We ran r2SCAN+rVV10 on the (0 0 1) face of YbCs$_2$I$_2$F$_2$ in I4/mmm, tetragonal (differently terminated) (remark: perhaps lowered by a distortion) and found that its specific surface energy is 0.4 J m⁻².
In the lab, As4Se6 (amorphous) shows an optical gap of 1.8 eV (approximate). When arsenic(III) selenide (As$_4$Se$_6$) in Fd$\bar{3}$m, cubic is calculated with hybrid DFT (HSE06), the calculated electronic band gap is 2.1 eV.
We ran HSE06 defect energies in mass action on a crystal of WS$_2$ with niobium doping of 10^20.32 per cm³, thermally annealed at 600 °C following 1050 °C growth at anion share 0.6 under hydrogen at 10^−3.5 bar (remark: hydrogen from H2 or its compound with the anion, whichever gives it the lower chemical potential) and found that its decimal logarithm of the hole number density per cubic centimetre is 19.72, its log10 of the solid solubility limit in atoms/cm³ is 20.49 and its supersaturation expressed as a chemical potential difference is -0.182 eV.
When AlHF$_2$ in Cc, monoclinic is calculated with r2SCAN+rVV10, the average volume per atom is 10 Å^3/atom.
When Rh$_2$YGe$_2$ in I4/mmm, tetragonal is calculated with DFT (r2SCAN), the density ρ is 8.39 g cm⁻³, the ΔE vs. competing phases is -41 meV atom⁻¹, the E$_{coh}$ per atom is 5.50 eV/atom and the total DOS at the Fermi energy is 0.48 per eV per atom.
Measurements on K2Sn2S5 (C2/c) find a density of 3.33 g/cm³ (monoclinic, calculated from the measured cell, X-ray). When K2Sn2S5 in C2/c is calculated with r2SCAN+rVV10, the density ρ is 3.36 g cm⁻³, the ΔE vs. competing phases is -24 meV atom⁻¹ and the E$_{coh}$ per atom is 3.62 eV/atom.
We ran r2SCAN+rVV10 on the (11$\bar{2}$1) face of Sn$_2$PbS$_6$ in P$\bar{3}$1m, trigonal and found that its specific surface energy is 0.3 J m⁻².
We ran r2SCAN+rVV10 on PtTaSi in Pnma, orthorhombic and found that its E$_f$ is -0.8 eV/atom.
When ScRbO$_2$ in R$\bar{3}$m, rhombohedral is calculated with BEEF-vdW, the E$_f$ is -2.7 eV/atom.
We ran DFT (r2SCAN) on Sc$_2$Ba$_3$O$_5$I$_2$ in I4/mmm, tetragonal and found that its low-frequency dielectric constant is 16.
We ran DFT (r2SCAN) on DyVO4 in I41/amd and found that its average surface energy of the equilibrium crystal shape is 0.81 J m⁻², its largest {hkl} Wulff area fraction is 65 %, its degree of flatness of the equilibrium particle shape is 1, its elongation of the equilibrium crystal shape is 1.74, its sphericity Ψ of the equilibrium particle shape is 0.84 and its formation energy ΔE$_f$ for a 5 nm crystallite is -3.221 eV/atom.
When IrMgSi in Pnma, orthorhombic is calculated with DFT (PBEsol), the average volume per atom is 15 Å^3/atom.
When the H$_3$CO–Si(NH)–O–Si–CH$_3$ surface dimer is calculated with DFT (PBE), the strain and steric energy is 0.90 eV per dimer and the ionization potential is 3.66 eV.
When HfO2: polar orthorhombic HfO2 with 1 O, 1 Si, 1 Y and 1 H added, and 2 Hf removed, in charge state −2, structure 6a893d is calculated with DFT (r2SCAN), the energy change from the start is -1.05 eV.
We ran Quantum ESPRESSO (PBE, equivalent core) on the Si(O)(O)–O–Si dimer capped with Cl (left) and NH$_2$ (right) at a strain of +0.5% and found that its ΔBE(O 1s) is 0.00 eV and its 2p core-level shift (CLS) of the right-hand silicon atom is 1.64 eV.
When the (0 1 0) face of Al$_2$NiLa in Cmcm, orthorhombic is calculated with DFT (r2SCAN) (remark: on (010), with the saddle 0.18 eV below the gas), the r2SCAN NH$_3$(g) dissociative chemisorption barrier is 0.00 eV.
When K4TeI2 in P-3m1 is calculated with r2SCAN+rVV10, the density ρ is 2.58 g cm⁻³, the ΔE vs. competing phases is 125 meV atom⁻¹ and the E$_{coh}$ per atom is 2.66 eV/atom.
When CaHfN2 in R-3m is calculated with DFT (r2SCAN), the density ρ is 7.88 g cm⁻³, the ΔE vs. competing phases is -183 meV atom⁻¹ and the E$_{coh}$ per atom is 6.32 eV/atom.
We ran VASP (r2SCAN) on GaAs with 2.2×10¹³ cm⁻³ Ge at +0.5% strain and found that its E$_{bind}$ is 25.7 meV, its rms radius r$_{rms}$ is 3.71 nm and its temperature of free-carrier freeze-out is 36.6 K.
We ran hybrid DFT (HSE06) on PbHgB$_2$O$_6$ in R$\bar{3}$, rhombohedral and found that its calculated E$_g$ (direct) is 2.46 eV.
When BaCuBi in P63/mmc is calculated with DFT (r2SCAN), the density ρ is 7.34 g cm⁻³, the ΔE vs. competing phases is 52 meV atom⁻¹, the E$_{coh}$ per atom is 3.41 eV/atom and the total DOS at the Fermi energy is 0.03 per eV per atom.
When ordered Na$_{0.25}$Li$_{0.75}$Cl in Pm$\bar{3}$m, cubic is calculated with DFT (r2SCAN), the calculated electronic band gap is 6.8 eV.
When Sc$_\text{Zr}$ in Zr$_2$ON$_2$ in Iba2, orthorhombic is calculated with the study of a defect (r2SCAN, against HSE06's band edges, with one trapped carrier's self-interaction removed), the ΔH$_f$ of the defect at E$_F$ = E$_{VBM}$ + E$_g$/2 in its most favorable growth limit is 1.40 eV, the photon energy at the acceptor emission maximum is 2.30 eV and the classical capture barrier height in the configuration coordinate diagram is 3.17 eV.
In the lab, ZnS (phase not stated) shows an electron affinity of 3.9 eV (300 K) and an ionisation energy of 7.5 eV. We ran DD-RSH-CAM, with the vacuum from r2SCAN on the (10$\bar{1}$7) face of 15R-zinc monosulfide and found that its E$_{vac}$ − E$_{CBM}$ (DD-RSH-CAM) is 3.04 eV and its depth of the valence band maximum below the vacuum level from DD-RSH-CAM is 7.09 eV.